DFT results

When interstitial O near the interface of amorphous Al2O3 on monolayer MoS2 (2.1 Å into the amorphous Al2O3 from interface 1, bonded to 1 Al + 1 O at charge +2, bonded to 2 Al + 1 H at charge -2) is calculated with HSE06+D3(BJ) (remark: one site in one model; the glass itself may hold the carrier; includes a wider rearrangement of the stack; not converged with the cell's size; an unsure charge correction; this method missed its lab check), the energy separation from the monolayer MoS$_2$ VBM up to the (+2/0) transition level is 0.49 eV, the (+2/0) transition level below the conduction band minimum of monolayer MoS$_2$ is 1.63 eV, the E(+2/0) − E$_V$, with E$_V$ of amorphous Al$_2$O$_3$ is 1.12 eV and the conduction band minimum of amorphous Al$_2$O$_3$ minus the (+2/0) charge transition level is 4.31 eV. We ran HSE06+D3(BJ) on near-interface V_O, amorphous HfO$_2$ on 1L MoS$_2$ (6.1 Å into the amorphous HfO2 from interface 2, at a site bonded to 3 Hf) (remark: one site in one model; one charge is only metastable; not converged with the cell's size; a lower structure may be missing; this method missed its lab check) and found that its energy separation from the monolayer MoS$_2$ VBM up to the (+2/+1) transition level is 3.63 eV, its (+2/+1) transition level below the conduction band minimum of monolayer MoS$_2$ is -1.51 eV, its E(+2/+1) − E$_V$, with E$_V$ of amorphous HfO$_2$ is 4.50 eV, its conduction band minimum of amorphous HfO$_2$ minus the (+2/+1) charge transition level is 1.05 eV, its energy separation from the monolayer MoS$_2$ VBM up to the (+2/0) transition level is 3.35 eV and its (+2/0) transition level below the conduction band minimum of monolayer MoS$_2$ is -1.23 eV. We ran TASK on an O vacancy near the interface of amorphous SiO2 on monolayer MoS2 (4.0 Å into the amorphous SiO2 from interface 2, at a site bonded to 2 Si) (remark: one site in one model; one charge is only metastable; the same calculation in HSE06 missed its lab check) and found that its energy separation from the monolayer MoS$_2$ VBM up to the (+2/+1) transition level is -0.53 eV, its energy separation from the monolayer MoS$_2$ VBM up to the (+2/0) transition level is -0.56 eV and its energy separation from the monolayer MoS$_2$ VBM up to the (+1/0) transition level is -0.59 eV.